Calculated properties

r2SCAN+rVV10 run on iPrOH adsorbed on α-cristobalite SiO2(101) with 4.9 single silanols per nm², coverage 0.61 per nm², intact (remark: this method missed its lab check) finished: adsorption energy, defined as E(adsorbate/surface) − E(surface) − E(free adsorbate) = -0.92 eV
RPBE//rev-vdW-DF2 run on C6H6 adsorbed on Ru(10-15) (remark: the same calculation in rev-vdW-DF2 missed its lab check) finished: energy of adsorption (negative = exothermic) = -0.93 eV, formation energy w.r.t. CH4(g) + H2(g) = 6.07 eV
RPBE//rev-vdW-DF2 run on cyclo[CH(CH2CH3)CH2CH2CH2CH2] adsorbed on Ir(111) (remark: the same calculation in rev-vdW-DF2 missed its lab check) finished: energy of adsorption (negative = exothermic) = 0.50 eV, formation energy w.r.t. CH4(g) + H2(g) = 6.17 eV
r2SCAN+rVV10 run on Ti(NMe2)4 adsorbed on bare Si(100), with buckled dimers (p(2×2)), coverage 0.85 per nm², intact (remark: this method missed its lab check; partly dissociated, with a bond stretched by over 18%) finished: adsorption energy, defined as E(adsorbate/surface) − E(surface) − E(free adsorbate) = -3.58 eV
optB88-vdW//rev-vdW-DF2 run on SiI3OC(CH3)(CHC(CH3)(O)) on CoSi(100), mixed Co/Si termination (remark: the same calculation in rev-vdW-DF2 missed its lab check; a lower, chelated state may have been missed) finished: energy of adsorption (negative = exothermic) = -2.83 eV, formation energy with gas-phase CH4, H2O, SiH4, HI and H2 molecules as reference = -0.13 eV
r2SCAN+rVV10//rev-vdW-DF2 run on CH2NH adsorbed on C49 TiSi2(021) with Si termination (a < c < b setting) (remark: the same calculation in rev-vdW-DF2 missed its lab check; the surface itself rearranges) finished: energy of adsorption (negative = exothermic) = -2.12 eV, reaction energy to form it from the gases CH4, NH3 and H2 = 0.56 eV
rev-vdW-DF2//r2SCAN+rVV10 run on RuCp2 adsorbed on a free monolayer of MoS2, coverage 0.72 per nm², intact (remark: not checked against measurements) finished: adsorption energy, defined as E(adsorbate/surface) − E(surface) − E(free adsorbate) = -0.44 eV
r2SCAN+rVV10 run on benzaldehyde adsorbed on Si0.5Ge0.5(100)-(2×1), with one H on each dimer atom, coverage 0.82 per nm², intact (remark: not checked against measurements; one random arrangement of the alloy; at best metastable, as a reacted form is lower in r2SCAN+rVV10) finished: adsorption energy, defined as E(adsorbate/surface) − E(surface) − E(free adsorbate) = -0.44 eV
r2SCAN+rVV10//rev-vdW-DF2 run on CH3NCH2 adsorbed on Rh(111) (remark: the same calculation in rev-vdW-DF2 missed its lab check; the slab's lower magnetic state isn't used) finished: energy of adsorption (negative = exothermic) = -2.03 eV, reaction energy to form it from the gases CH4, NH3 and H2 = 1.46 eV
RPBE-D3//r2SCAN+rVV10 run on SiMe3Cl adsorbed on hydroxylated monoclinic HfO2(001), with 7.6 bridging OH per nm², coverage 0.95 per nm², intact (remark: not checked against measurements; at best metastable, as a reacted form is lower in r2SCAN+rVV10) finished: adsorption energy, defined as E(adsorbate/surface) − E(surface) − E(free adsorbate) = -0.57 eV
RPBE-D3//r2SCAN+rVV10 run on SiH3(NMe2) adsorbed on bare monoclinic ZrO2(-111), coverage 0.75 per nm², intact (remark: not checked against measurements) finished: adsorption energy, defined as E(adsorbate/surface) − E(surface) − E(free adsorbate) = -1.24 eV
rev-vdW-DF2//r2SCAN+rVV10 run on BCl3 adsorbed on freestanding monolayer h-BN, coverage 0.74 per nm², intact (remark: not checked against measurements) finished: adsorption energy, defined as E(adsorbate/surface) − E(surface) − E(free adsorbate) = -0.34 eV